Calculated properties

With GGA-PBE, we obtain for MoSeO4 (P2/m) a mean density of states in a window of roughly ±0.4 eV centred on EF of 0.367 states/eV per atom and a largest single-site spin moment (m_max) of 0.783 μB.
Calculations on V2WMoS8 (Pmm2) (+1.5% biaxial strain in the (010) plane, other dimensions held) with r2SCAN+rVV10 (remark: doubtful) yield a mean density of states in a window of roughly ±0.4 eV centred on EF of 0.430 states/eV per atom.
With r2SCAN meta-GGA, we obtain for In4B2NSb5 (P3m1) a mean density of states in a window of roughly ±0.4 eV centred on EF of 0.337 states/eV per atom.
With DFT-LDA, we obtain for W2HfSnS8 (C2/m) a mean density of states in a window of roughly ±0.4 eV centred on EF of 0.407 states/eV per atom.
With rev-vdW-DF2, we obtain for WReSe4 (P21/m) (fixed WReS4 cell) a mean density of states in a window of roughly ±0.4 eV centred on EF of 0.345 states/eV per atom.
Calculations on ordered CuS0.5Se0.5 (R-3m) with DFT-LDA yield a mean density of states in a window of roughly ±0.4 eV centred on EF of 0.498 states/eV per atom.
Calculations on CdMnTe2 (Pmmm) (shear strain of +2.4% between the [010] and [100] directions) with revTPSS (remark: doubtful) yield a mean density of states in a window of roughly ±0.4 eV centred on EF of 0.185 states/eV per atom.
Calculations on W2MoReS8 (P3m1) with GFN1-xTB (tight binding) (remark: doubtful: it relaxed to a cell whose proportions differ from the given one's by over 8%) yield a mean density of states in a window of roughly ±0.4 eV centred on EF of 0.215 states/eV per atom.
Calculations on Nb2VN3 (C2/m) with r2SCAN meta-GGA yield a mean density of states in a window of roughly ±0.4 eV centred on EF of 0.468 states/eV per atom.
Calculations on Nb5B6 (Cmmm) with GGA-PBE yield a mean density of states in a window of roughly ±0.4 eV centred on EF of 0.282 states/eV per atom.
With r2SCAN+D3(BJ), we obtain for NbW3S8 (Cm) (-3% uniaxial deformation along [010], cell otherwise fixed) a mean density of states in a window of roughly ±0.4 eV centred on EF of 0.295 states/eV per atom, a strain-induced change in total energy of 13.35 meV per atom and a uniaxial normal stress (compression negative) of -7.923 GPa.
With GGA-PBE, we obtain for TaNiSi2 (Pmm2) (fixed HfNiSi2 cell) a mean density of states in a window of roughly ±0.4 eV centred on EF of 0.479 states/eV per atom.
With r2SCAN meta-GGA, we obtain for HfW3Mo2N6 (P-3m1) (external pressure of 16 GPa) a mean density of states in a window of roughly ±0.4 eV centred on EF of 0.356 states/eV per atom.
Experiment gives unstrained Mn3O4 (hausmannite, I41/amd) an ordered moment of 4.34 μB (for Mn, 4.7 K, tetrahedral A site). Calculations on tetragonal spinel manganomanganic oxide (biaxially strained by +2% in the (100) plane) with GGA-PBEsol (remark: not the ground state) yield a mean density of states in a window of roughly ±0.4 eV centred on EF of 0.232 states/eV per atom, a spin polarisation in the vicinity of the Fermi level of 53.61 %, a largest single-site spin moment (m_max) of 3.815 μB and a mean in-plane stress (negative in compression) of 4.501 GPa.
Calculations on D8m pentatungsten trisilicide (+2% uniaxial deformation along [001]) with WC yield a mean density of states in a window of roughly ±0.4 eV centred on EF of 0.579 states/eV per atom.
Calculations on NaVPO5 (C2/c) (AFM, alternating (001) planes) with GGA-PBEsol yield a mean density of states in a window of roughly ±0.4 eV centred on EF of 0.331 states/eV per atom, a largest single-site spin moment (m_max) of 0.772 μB and an energy difference E − EFM (reference initialized as FM) of 88.96 meV per V atom.
With GGA-PBE, we obtain for TaSi2CGe2 (P3m1) (-3% biaxial strain in the (0001) plane) a mean density of states in a window of roughly ±0.4 eV centred on EF of 0.378 states/eV per atom, a strain-induced change in total energy of 18.07 meV per atom and a mean in-plane stress (negative in compression) of -5.268 GPa.
With GGA-PBEsol, we obtain for Sr3CrN3 (P63/m) (+3% uniaxial deformation along [1-100]) a mean density of states in a window of roughly ±0.4 eV centred on EF of 0.257 states/eV per atom.
With DFT-LDA, we obtain for NbW2MoS8 (P3m1) ((0001)-plane biaxial strain: -1.5%, cell clamped out of plane) a mean density of states in a window of roughly ±0.4 eV centred on EF of 0.198 states/eV per atom.
Calculations on BaPb3 (R-3m) (+1% uniaxial deformation along [0001]) with PBE+D3(BJ) yield a mean density of states in a window of roughly ±0.4 eV centred on EF of 0.483 states/eV per atom, a strain-induced change in total energy of 0.652 meV per atom and a uniaxial normal stress (compression negative) of 0.545 GPa.
With AM05, we obtain for MoGeSi (Pnma) a mean density of states in a window of roughly ±0.4 eV centred on EF of 0.122 states/eV per atom.
With r2SCAN+SOC, we obtain for TaRe3S4Te4 (R3m) a mean density of states in a window of roughly ±0.4 eV centred on EF of 0.380 states/eV per atom.
Calculations on YPt4B (P6/mmm) with optB88-vdW yield a mean density of states in a window of roughly ±0.4 eV centred on EF of 0.366 states/eV per atom.
With GGA-PBEsol, we obtain for Ti5Ge3 (P63/mcm) (-2% biaxial strain in the (0001) plane) a mean density of states in a window of roughly ±0.4 eV centred on EF of 0.738 states/eV per atom, a strain-induced change in total energy of 17.06 meV per atom and a mean in-plane stress (negative in compression) of -8.157 GPa.
Calculations on AlB5P6 (Amm2) with PBE+D3 yield a mean density of states in a window of roughly ±0.4 eV centred on EF of 0.045 states/eV per atom.
Calculations on ordered Si3.5Ge0.5C3 (R3m) with GGA-PBEsol yield a mean density of states in a window of roughly ±0.4 eV centred on EF of 0.132 states/eV per atom.
With GGA-PBEsol, we obtain for W3MnCo4P4 (Pm) (-0.8% biaxial strain in the (010) plane) a mean density of states in a window of roughly ±0.4 eV centred on EF of 0.724 states/eV per atom, a spin polarisation in the vicinity of the Fermi level of 1.58 %, a largest single-site spin moment (m_max) of 2.303 μB and a strain-induced change in total energy of 1.663 meV per atom.
Calculations on CoPd3Cu2Sn6 (P-3m1) (fixed CoAg3Cu2Sn6 cell) with DFT-LDA yield a mean density of states in a window of roughly ±0.4 eV centred on EF of 0.521 states/eV per atom.
With DFT-LDA, we obtain for ordered NiGe0.125Si0.875 (Pm) ((100)-plane biaxial strain: +3%, cell clamped out of plane) a mean density of states in a window of roughly ±0.4 eV centred on EF of 0.328 states/eV per atom.
Calculations on BaTaO3 (P63/mmc) with GGA-PBEsol yield a mean density of states in a window of roughly ±0.4 eV centred on EF of 0.221 states/eV per atom.
With r2SCAN meta-GGA, we obtain for CoNi4Si10 (I4/m) a mean density of states in a window of roughly ±0.4 eV centred on EF of 0.196 states/eV per atom.
With GGA-PBEsol, we obtain for NiCo2S4 (Fd-3m) a mean density of states in a window of roughly ±0.4 eV centred on EF of 0.515 states/eV per atom.